Task: estimate the MS-PBEl result for Ir5Rh (Amm2).
Answer: density of states within about 0.4 eV of the Fermi level 1.226 states/eV per atom

Task: estimate the r²SCAN result for CoMnNi10Pd2Pt2 (I4/mmm).
Answer: density of states within about 0.4 eV of the Fermi level 0.939 states/eV per atom, spin polarisation near the Fermi level -59.50 %, largest spin moment on one atom 3.724 μB and energy of mixing from CoPtPdNi5 and MnPtPdNi5 in the P4/mmm structure -4.975 meV/atom

Q: What does optB88-vdW give for a Va_{Ni}^{0} center in AlCoNbNi (F-43m) (32-atom cell)?
A: The density of states within about 0.4 eV of the Fermi level is 0.884 states/eV per atom, the spin polarisation near the Fermi level is -13.32 %, the net spin moment of the cell is 5.628 μB and the largest spin moment on one atom is 0.822 μB.

Task: estimate the LDA result for a Va_{Ge}^{0} center in Ge3OTi5 (P63/mcm) (36-atom cell) (remark: doubtful: the average over energy may be far from the value at the Fermi level itself, and can even change the other way).
Answer: density of states within about 0.4 eV of the Fermi level 0.676 states/eV per atom

Task: estimate the r²SCAN+D3(BJ)-ATM result for a H_{i}^{0} center in Ca2RuZn3 (R-3m) (24-atom cell).
Answer: density of states within about 0.4 eV of the Fermi level 0.454 states/eV per atom

Q: What does SG4 give for C8NbTa7 (P2/m)?
A: The density of states within about 0.4 eV of the Fermi level is 0.317 states/eV per atom.

Task: estimate the BEEF-vdW result for an Au_{Ni} center (4-fold site) in B3Ni5 (Fmmm) (1 in 20).
Answer: density of states within about 0.4 eV of the Fermi level 0.512 states/eV per atom

Q: What does HSE06 give for a Zn_{Mg}^{0} center (next to 8 Mg and 4 Zn) in In2Mg5Zn (C2/m) (32-atom cell)?
A: The density of states within about 0.4 eV of the Fermi level is 0.332 states/eV per atom.

Q: What does r²SCAN+SOC give for a Ga_{Sn} center in Ca4PSn (P4/mmm) (1 in 4)?
A: The density of states within about 0.4 eV of the Fermi level is 0.345 states/eV per atom.

Q: What does rSCAN give for Co3NbRu3Ta (P-4m2)?
A: The density of states within about 0.4 eV of the Fermi level is 1.050 states/eV per atom.

Q: What does HSE06 give for a Va_{Si}^{0} center (6-fold site) in MgPt4ScSi2 (Amm2) (24-atom cell)?
A: The density of states within about 0.4 eV of the Fermi level is 0.307 states/eV per atom.

Task: estimate the r²SCAN+rVV10+SOC result for SrRh4Si3 (P4/mmm).
Answer: density of states within about 0.4 eV of the Fermi level 0.353 states/eV per atom

Task: estimate the HSE03 result for Al4CoNi3 (Pmmm) (remark: doubtful: the cells may be in different spin or electronic states, so their differences needn't come from the stated change).
Answer: density of states within about 0.4 eV of the Fermi level 0.314 states/eV per atom

Q: What does r²SCAN give for a Mg_{Sn} center in AuInSn (P42/mmc) (1 in 8)?
A: The density of states within about 0.4 eV of the Fermi level is 0.340 states/eV per atom.

Q: What does HSE12s give for Sc8As3Se4 (C2/m)?
A: The density of states within about 0.4 eV of the Fermi level is 0.370 states/eV per atom.

Task: estimate the r²SCAN result for InNi4Zr (F-43m).
Answer: density of states within about 0.4 eV of the Fermi level 0.799 states/eV per atom

Q: What does WC give for HfTi2Mo9 (Immm)?
A: The density of states within about 0.4 eV of the Fermi level is 0.702 states/eV per atom.

Q: What does LDA give for Al7Ni5Pt2 (P2/m)?
A: The density of states within about 0.4 eV of the Fermi level is 0.395 states/eV per atom.

Q: What does HISS give for a Sc_{Ge} center in Ge3Y5 (P63/mcm) (8.33% Sc)?
A: The density of states within about 0.4 eV of the Fermi level is 0.496 states/eV per atom.

Q: What does PBEsol give for a Zn_{In} center (3-fold site) in Ba3In5 (P63/mmc) (1 in 20)?
A: The density of states within about 0.4 eV of the Fermi level is 0.557 states/eV per atom.

Task: estimate the PBEsol result for a Va_{Zn}^{0} center (site 2 of 2) in Sc2SiZn3 (Fmmm) (36-atom cell).
Answer: density of states within about 0.4 eV of the Fermi level 0.551 states/eV per atom

Task: estimate the HSE06 result for a Ge_{Al} center (site 2 of 2) in Al3Co4Ga (Pmmm) (1 in 12).
Answer: density of states within about 0.4 eV of the Fermi level 0.360 states/eV per atom

Task: estimate the LDA result for Pt substituting for Ir in IrO2 (P42/mnm) (1 in 8).
Answer: density of states within about 0.4 eV of the Fermi level 0.471 states/eV per atom

Task: estimate the vdW-DF3-opt1 result for a Ge_{i}^{0} center in GeSi4Sn (P-3m1) (36-atom cell).
Answer: density of states within about 0.4 eV of the Fermi level 0.148 states/eV per atom

Q: What does PBEsol give for La3Se4 (I-43d)?
A: The density of states within about 0.4 eV of the Fermi level is 0.691 states/eV per atom.

Task: estimate the HSE06 result for a Te_{S} center in B1 SSc (1 in 16).
Answer: density of states within about 0.4 eV of the Fermi level 0.442 states/eV per atom

Q: What does HSE06 give for an O_{i}^{0} center in Co4NbSc (F-43m) (24-atom cell)?
A: The density of states within about 0.4 eV of the Fermi level is 0.712 states/eV per atom.

Q: What does PBEsol give for MgTi2Zr3 (P4/mmm)?
A: The density of states within about 0.4 eV of the Fermi level is 1.102 states/eV per atom.

Q: What does r²SCAN give for a neutral Mo-on-Ta antisite in TaW4Mo3 (Pmmm) (32-atom cell)?
A: The density of states within about 0.4 eV of the Fermi level is 0.428 states/eV per atom.

Task: estimate the HSE12s result for a Pt_{i}^{0} center in Pt2ScSn (P63/mmc) (32-atom cell).
Answer: density of states within about 0.4 eV of the Fermi level 0.316 states/eV per atom

Task: estimate the LDA result for B2C2FeMn3 (Pm).
Answer: density of states within about 0.4 eV of the Fermi level 0.916 states/eV per atom, spin polarisation near the Fermi level -5.31 % and largest spin moment on one atom 1.880 μB

Q: What does HSE06 give for a neutral Ru-on-Pt antisite (5-fold site) in Ca2RuPt3Si4 (P-4m2) (30-atom cell)?
A: The density of states within about 0.4 eV of the Fermi level is 0.335 states/eV per atom.